Relaxed structures from a DFT study of S on C's site at the 90° Shockley partial in C (Fd-3m)

They can include metastable forms and reference structures, such as a clean host or a free molecule. Learned potentials proposed many of the starting structures, and made any amorphous part.

The defect in the dipole's cell (C575S), relaxed in r2SCAN:
576
Lattice="12.3639 -12.4029 0.0097 13.8274 12.4029 -0.0127 0 0 10.0687" pbc="T T T"
C 12.921 -10.57 0.015
C 14.333 -10.039 0.017
C 9.909 -8.523 0.012
C 14.275 -8.495 0.013
C 11.36 -7.993 0.012
C 15.699 -7.964 0.01
C 6.919 -6.462 0.012
C 11.338 -6.441 0.01
C 15.686 -6.439 0.01
C 8.393 -5.927 0.004
C 12.796 -5.927 0.01
C 17.127 -5.933 0.007
C 12.817 -4.382 0.01
C 17.145 -4.415 0.023
C 14.282 -3.876 0.012
C 5.401 -3.848 0.003
C 9.897 -3.843 0.005
C 22.827 -2.418 0
C 9.961 -2.289 0.007
C 14.347 -2.332 0.018
C 2.359 -1.815 0.015
C 11.48 -1.79 0.006
C 15.807 -1.837 0.032
C 2.194 -0.248 0.032
C 11.633 -0.245 0.017
C 0.705 0.264 0.015
C 4.98 0.315 0.046
C 13.12 0.259 0.004
C 13.258 1.805 0.005
C 22.37 1.765 0.007
C 4.833 1.89 0.007
C 8.999 1.928 0.017
C 19.258 2.235 0.038
C 14.748 2.312 0.002
C 23.807 2.331 0.004
C 10.433 2.376 0.006
C 19.267 3.818 0.017
C 10.487 3.902 0.004
C 14.819 3.858 0.002
C 11.934 4.395 0.002
C 16.303 4.365 0.002
C 20.756 4.353 0.006
C 7.637 5.944 -0.001
C 11.955 5.927 0.001
C 16.319 5.922 0.001
C 9.078 6.438 0.009
C 13.401 6.44 -0.001
C 17.789 6.443 0.003
C 9.072 7.95 0.023
C 13.382 7.982 -0.003
C 17.767 8.009 -0.002
C 10.5 8.464 -0.004
C 14.82 8.505 -0.003
C 14.756 10.052 -0.004
C 11.856 10.544 -0.011
C 18.591 -3.926 0.052
C 20.077 -1.926 0.144
C 18.639 -2.392 0.158
C 8.777 0.446 0.173
C 20.405 -0.447 0.418
C 7.274 0.456 0.842
C 21.9 -0.442 1.091
C 6.947 1.942 1.138
C 7.662 -3.814 1.234
C 7.674 -2.233 1.203
C 9.264 -1.74 1.249
C 15.292 0.246 1.247
C 24.74 0.245 1.247
C 8.328 2.473 1.248
C 5.481 4.454 1.231
C 12.592 10.033 1.25
C 10.748 -10.587 1.269
C 12.173 -10.052 1.272
C 12.105 -8.506 1.27
C 16.423 -8.473 1.262
C 9.146 -8.026 1.27
C 13.542 -7.984 1.27
C 9.128 -6.45 1.266
C 13.522 -6.442 1.268
C 17.841 -6.445 1.257
C 19.286 -5.963 1.269
C 6.179 -5.937 1.27
C 10.601 -5.927 1.268
C 14.968 -5.928 1.268
C 19.294 -4.466 1.285
C 10.617 -4.366 1.267
C 14.988 -4.394 1.269
C 6.17 -4.347 1.26
C 20.724 -3.968 1.315
C 12.1 -3.862 1.268
C 16.44 -3.897 1.274
C 16.498 -2.358 1.285
C 3.129 -2.322 1.274
C 12.167 -2.314 1.27
C 17.957 -1.88 1.335
C 22.125 -1.941 1.263
C 4.589 -1.762 1.283
C 13.652 -1.809 1.268
C 13.796 -0.263 1.26
C 18.097 -0.309 1.257
C 4.435 -0.201 1.343
C 9.518 -0.191 1.311
C 2.89 0.291 1.304
C 10.976 0.282 1.283
C 19.905 1.704 1.337
C 11.104 1.831 1.268
C 15.449 1.789 1.258
C 2.711 1.853 1.268
C 21.536 2.223 1.271
C 12.569 2.329 1.265
C 16.978 2.288 1.26
C 4.099 2.401 1.259
C 17.031 3.842 1.262
C 21.493 3.82 1.262
C 12.638 3.871 1.262
C 8.348 3.957 1.257
C 18.529 4.343 1.274
C 9.786 4.425 1.261
C 14.104 4.38 1.26
C 9.8 5.936 1.266
C 14.125 5.925 1.259
C 18.533 5.926 1.264
C 11.237 6.44 1.26
C 15.586 6.442 1.258
C 11.224 7.966 1.259
C 15.565 7.995 1.257
C 12.649 8.492 1.255
C 17.02 8.527 1.258
C 14.003 10.566 1.253
C 13.854 12.137 1.253
C 20.732 -2.469 1.357
C 19.553 0.166 1.473
C 7.372 -0.16 2.317
C 22.495 0.201 2.439
C 6.206 2.467 2.435
C 12.924 -10.569 2.531
C 14.335 -10.037 2.534
C 9.905 -8.528 2.527
C 14.275 -8.496 2.528
C 11.358 -7.996 2.527
C 15.699 -7.972 2.524
C 6.918 -6.463 2.528
C 11.336 -6.443 2.526
C 15.685 -6.446 2.523
C 8.391 -5.924 2.521
C 12.795 -5.928 2.526
C 17.122 -5.944 2.518
C 12.815 -4.383 2.525
C 17.136 -4.433 2.523
C 8.395 -4.339 2.512
C 18.576 -3.966 2.527
C 14.279 -3.876 2.524
C 5.433 -3.818 2.523
C 9.89 -3.837 2.526
C 18.597 -2.476 2.536
C 22.835 -2.404 2.524
C 9.942 -2.278 2.531
C 14.345 -2.333 2.522
C 5.39 -2.22 2.515
C 2.351 -1.818 2.528
C 11.467 -1.787 2.532
C 15.808 -1.835 2.519
C 7.021 -1.699 2.451
C 15.944 -0.28 2.506
C 24.039 -0.293 2.48
C 2.188 -0.247 2.538
C 11.622 -0.243 2.547
C 17.404 0.203 2.481
C 0.71 0.263 2.521
C 13.118 0.262 2.531
C 17.658 1.75 2.538
C 13.258 1.807 2.524
C 22.338 1.763 2.501
C 4.808 1.939 2.525
C 8.968 1.877 2.517
C 14.749 2.316 2.519
C 23.797 2.321 2.51
C 10.418 2.353 2.524
C 10.479 3.891 2.521
C 14.819 3.862 2.519
C 6.203 3.961 2.472
C 7.634 4.449 2.508
C 11.931 4.388 2.52
C 16.304 4.371 2.519
C 20.755 4.35 2.525
C 7.641 5.946 2.519
C 11.953 5.923 2.519
C 16.321 5.928 2.517
C 9.084 6.434 2.529
C 13.399 6.438 2.517
C 17.796 6.452 2.52
C 9.083 7.94 2.543
C 13.381 7.98 2.515
C 17.778 8.027 2.515
C 10.503 8.467 2.522
C 14.819 8.504 2.514
C 14.753 10.05 2.512
C 11.856 10.547 2.505
C 19.984 -1.944 2.642
C 8.825 0.316 2.553
C 19.251 2.24 2.582
C 19.263 3.818 2.551
C 5.029 0.443 2.697
C 19.654 -0.454 2.938
C 6.521 0.451 3.376
C 18.148 -0.44 3.598
C 17.926 -1.931 3.71
C 21.951 -0.315 3.732
C 6.85 1.93 3.67
C 10.739 -10.59 3.782
C 12.169 -10.055 3.787
C 12.103 -8.508 3.787
C 16.422 -8.468 3.787
C 9.157 -8.009 3.787
C 13.54 -7.986 3.786
C 9.135 -6.443 3.782
C 13.521 -6.444 3.784
C 17.843 -6.445 3.771
C 19.287 -5.957 3.781
C 6.178 -5.939 3.786
C 10.604 -5.923 3.784
C 14.965 -5.932 3.781
C 19.295 -4.457 3.784
C 6.169 -4.35 3.78
C 10.619 -4.366 3.783
C 14.985 -4.401 3.779
C 20.729 -3.959 3.812
C 12.102 -3.862 3.783
C 16.432 -3.907 3.771
C 7.658 -3.815 3.77
C 20.732 -2.451 3.837
C 16.486 -2.381 3.759
C 3.119 -2.331 3.781
C 12.171 -2.315 3.784
C 7.667 -2.23 3.752
C 22.102 -1.893 3.77
C 4.557 -1.763 3.779
C 13.656 -1.809 3.778
C 9.225 -1.741 3.81
C 13.801 -0.261 3.782
C 4.287 -0.194 3.84
C 15.287 0.247 3.767
C 24.734 0.246 3.752
C 2.84 0.285 3.806
C 10.927 0.288 3.819
C 11.095 1.832 3.789
C 15.443 1.793 3.778
C 2.706 1.857 3.786
C 12.567 2.327 3.782
C 16.962 2.299 3.776
C 21.584 2.295 3.79
C 4.099 2.416 3.786
C 8.293 2.391 3.759
C 17.025 3.849 3.779
C 8.33 3.919 3.767
C 12.637 3.871 3.78
C 21.524 3.85 3.781
C 5.484 4.45 3.75
C 9.777 4.406 3.779
C 14.104 4.379 3.778
C 18.524 4.353 3.792
C 9.795 5.926 3.783
C 14.125 5.924 3.777
C 18.531 5.929 3.782
C 11.236 6.433 3.778
C 15.585 6.44 3.776
C 11.225 7.959 3.776
C 15.563 7.992 3.773
C 12.649 8.491 3.773
C 17.016 8.523 3.773
C 12.594 10.035 3.768
C 14.006 10.567 3.769
C 13.858 12.137 3.76
C 9.372 -0.195 3.858
C 20.13 1.729 3.853
C 20.501 0.182 3.979
C 6.429 -0.179 4.831
C 18.644 -2.392 4.928
C 17.551 0.216 4.942
C 12.921 -10.57 5.05
C 9.909 -8.523 5.046
C 14.275 -8.495 5.046
C 11.36 -7.993 5.046
C 15.698 -7.964 5.042
C 6.919 -6.462 5.046
C 11.338 -6.441 5.044
C 15.686 -6.439 5.039
C 8.394 -5.926 5.038
C 12.796 -5.927 5.043
C 17.127 -5.934 5.029
C 12.817 -4.382 5.042
C 17.146 -4.415 5.025
C 8.401 -4.349 5.028
C 14.282 -3.876 5.037
C 18.592 -3.928 5.017
C 5.401 -3.848 5.038
C 9.897 -3.843 5.041
C 22.828 -2.419 5.029
C 5.342 -2.293 5.028
C 9.961 -2.288 5.044
C 14.348 -2.331 5.029
C 2.359 -1.815 5.05
C 11.48 -1.79 5.043
C 15.81 -1.836 5.001
C 6.797 -1.725 4.963
C 15.993 -0.288 4.993
C 24.087 -0.287 5.011
C 22.642 0.193 4.975
C 0.705 0.264 5.049
C 13.121 0.259 5.04
C 13.258 1.805 5.041
C 17.699 1.752 5.001
C 22.369 1.764 5.039
C 4.833 1.89 5.041
C 14.749 2.312 5.038
C 23.806 2.33 5.038
C 6.207 2.447 4.967
C 10.433 2.376 5.042
C 19.268 3.819 5.049
C 10.487 3.902 5.04
C 14.819 3.858 5.038
C 6.197 3.952 5
C 7.631 4.44 5.022
C 11.934 4.395 5.038
C 16.303 4.365 5.039
C 20.756 4.353 5.04
C 7.638 5.942 5.028
C 11.955 5.927 5.037
C 16.319 5.922 5.037
C 9.078 6.437 5.044
C 13.401 6.44 5.035
C 17.789 6.444 5.038
C 13.382 7.982 5.033
C 17.767 8.009 5.033
C 10.501 8.463 5.03
C 14.82 8.505 5.033
C 14.756 10.052 5.032
C 11.856 10.543 5.022
C 14.333 -10.039 5.051
C 20.084 -1.928 5.112
C 2.194 -0.248 5.067
C 11.633 -0.245 5.053
C 4.98 0.315 5.081
C 8.999 1.928 5.053
C 19.26 2.236 5.064
C 9.073 7.948 5.055
C 8.778 0.446 5.209
C 20.41 -0.447 5.423
C 7.274 0.456 5.877
C 17.95 -1.845 6.029
C 21.898 -0.443 6.114
C 16.502 -2.355 6.233
C 7.675 -2.234 6.238
C 18.105 -0.305 6.219
C 6.947 1.943 6.173
C 10.747 -10.587 6.303
C 12.172 -10.053 6.306
C 12.105 -8.506 6.304
C 16.422 -8.474 6.295
C 9.147 -8.026 6.304
C 13.541 -7.984 6.303
C 9.128 -6.45 6.3
C 13.523 -6.442 6.301
C 17.835 -6.444 6.285
C 19.281 -5.962 6.29
C 6.179 -5.938 6.305
C 10.602 -5.926 6.303
C 14.968 -5.929 6.297
C 19.285 -4.461 6.293
C 10.619 -4.366 6.302
C 14.992 -4.393 6.293
C 6.17 -4.347 6.294
C 20.712 -3.961 6.346
C 12.106 -3.861 6.303
C 16.445 -3.897 6.277
C 7.662 -3.814 6.269
C 3.129 -2.322 6.309
C 12.178 -2.315 6.305
C 22.117 -1.939 6.285
C 4.589 -1.762 6.317
C 13.675 -1.811 6.299
C 9.266 -1.741 6.285
C 13.808 -0.267 6.292
C 9.519 -0.191 6.347
C 15.308 0.235 6.275
C 24.738 0.245 6.281
C 2.89 0.291 6.338
C 10.977 0.281 6.319
C 11.105 1.831 6.304
C 15.457 1.78 6.29
C 2.71 1.853 6.303
C 21.536 2.222 6.302
C 12.57 2.328 6.301
C 16.985 2.272 6.291
C 4.099 2.4 6.293
C 8.328 2.474 6.283
C 17.034 3.833 6.296
C 21.493 3.82 6.295
C 12.639 3.871 6.297
C 8.346 3.959 6.292
C 18.53 4.339 6.308
C 9.785 4.426 6.297
C 14.105 4.378 6.296
C 5.479 4.455 6.263
C 9.798 5.938 6.301
C 14.126 5.924 6.295
C 18.533 5.924 6.299
C 11.235 6.441 6.296
C 15.586 6.441 6.294
C 11.222 7.968 6.294
C 15.565 7.994 6.292
C 12.647 8.493 6.291
C 17.02 8.527 6.293
C 12.589 10.034 6.285
C 14.001 10.567 6.288
C 13.852 12.137 6.288
C 20.714 -2.462 6.366
C 4.435 -0.201 6.377
C 19.907 1.702 6.363
C 19.56 0.167 6.481
C 7.372 -0.16 7.351
C 8.396 -4.34 7.546
C 5.39 -2.221 7.549
C 7.021 -1.699 7.485
C 15.967 -0.295 7.541
C 24.035 -0.293 7.514
C 17.42 0.152 7.521
C 22.491 0.201 7.476
C 22.336 1.763 7.536
C 23.796 2.321 7.544
C 6.205 2.469 7.469
C 6.2 3.965 7.506
C 7.63 4.455 7.543
C 13.38 7.98 7.549
C 17.778 8.026 7.549
C 14.818 8.504 7.549
C 14.752 10.05 7.546
C 11.847 10.548 7.54
C 12.923 -10.57 7.565
C 14.333 -10.038 7.568
C 9.905 -8.527 7.561
C 14.273 -8.499 7.563
C 11.359 -7.996 7.562
C 15.694 -7.975 7.559
C 6.918 -6.464 7.562
C 15.677 -6.453 7.558
C 11.338 -6.443 7.561
C 17.104 -5.957 7.552
C 8.391 -5.924 7.555
C 12.799 -5.927 7.56
C 17.11 -4.451 7.556
C 12.823 -4.382 7.56
C 18.545 -4.05 7.553
C 14.293 -3.874 7.558
C 5.433 -3.819 7.558
C 9.893 -3.837 7.56
S 18.423 -2.381 7.554
C 22.82 -2.402 7.559
C 9.947 -2.279 7.565
C 14.376 -2.337 7.557
C 2.35 -1.817 7.562
C 11.477 -1.787 7.567
C 15.873 -1.836 7.554
C 2.188 -0.247 7.572
C 11.629 -0.244 7.581
C 0.709 0.263 7.555
C 8.825 0.317 7.588
C 13.128 0.258 7.565
C 17.673 1.729 7.572
C 13.263 1.803 7.558
C 4.807 1.94 7.56
C 8.968 1.877 7.551
C 19.253 2.232 7.616
C 14.755 2.308 7.553
C 10.418 2.353 7.559
C 19.264 3.814 7.585
C 10.478 3.891 7.556
C 14.822 3.857 7.553
C 20.756 4.348 7.56
C 11.931 4.389 7.555
C 16.307 4.363 7.553
C 11.952 5.923 7.553
C 16.322 5.924 7.552
C 7.635 5.956 7.553
C 9.077 6.441 7.564
C 13.399 6.438 7.552
C 17.796 6.449 7.554
C 9.071 7.948 7.578
C 10.495 8.471 7.557
C 20.038 -1.875 7.681
C 5.029 0.444 7.732
C 19.676 -0.433 7.966
C 6.521 0.452 8.41
C 18.143 -0.439 8.717
C 6.849 1.931 8.704
C 10.738 -10.589 8.816
C 12.169 -10.055 8.822
C 12.103 -8.508 8.821
C 16.42 -8.468 8.823
C 9.158 -8.008 8.821
C 13.54 -7.986 8.821
C 9.136 -6.443 8.816
C 13.521 -6.444 8.821
C 17.837 -6.443 8.811
C 19.28 -5.952 8.827
C 6.178 -5.94 8.82
C 10.605 -5.923 8.818
C 14.966 -5.932 8.82
C 6.17 -4.351 8.814
C 10.622 -4.366 8.817
C 14.989 -4.4 8.824
C 19.284 -4.443 8.843
C 12.108 -3.861 8.818
C 16.438 -3.907 8.837
C 20.716 -3.948 8.85
C 7.658 -3.815 8.804
C 3.119 -2.331 8.815
C 12.182 -2.316 8.818
C 7.667 -2.23 8.786
C 22.092 -1.888 8.819
C 4.557 -1.763 8.813
C 13.676 -1.81 8.816
C 9.227 -1.741 8.843
C 13.811 -0.266 8.818
C 21.949 -0.309 8.777
C 15.3 0.236 8.808
C 24.732 0.246 8.786
C 2.84 0.285 8.84
C 11.096 1.831 8.822
C 15.449 1.783 8.814
C 2.706 1.856 8.82
C 12.569 2.326 8.815
C 16.968 2.281 8.814
C 21.584 2.296 8.827
C 4.098 2.416 8.821
C 8.292 2.393 8.792
C 17.029 3.839 8.814
C 8.329 3.923 8.801
C 12.638 3.87 8.813
C 21.525 3.851 8.816
C 18.525 4.348 8.826
C 9.775 4.408 8.812
C 14.105 4.377 8.811
C 5.482 4.452 8.787
C 9.792 5.929 8.817
C 14.126 5.923 8.81
C 18.531 5.927 8.816
C 11.234 6.434 8.811
C 15.585 6.439 8.81
C 11.221 7.961 8.809
C 15.564 7.991 8.807
C 12.647 8.492 8.806
C 17.016 8.522 8.807
C 12.59 10.036 8.801
C 14.003 10.567 8.803
C 13.857 12.137 8.794
C 16.49 -2.379 8.885
C 20.711 -2.44 8.897
C 4.287 -0.193 8.874
C 9.373 -0.195 8.892
C 10.929 0.288 8.852
C 20.131 1.732 8.896
C 20.504 0.193 9.029
C 17.919 -1.894 9.089
C 6.428 -0.179 9.865
C 6.797 -1.725 9.996
C 24.087 -0.286 10.048
C 17.538 0.209 10.037
C 22.642 0.195 10.016
C 6.207 2.448 10.001
C 6.197 3.953 10.035
C 8.401 -4.349 10.062
C 5.342 -2.293 10.062
C 15.991 -0.287 10.055
C 17.696 1.748 10.059
C 7.631 4.442 10.057
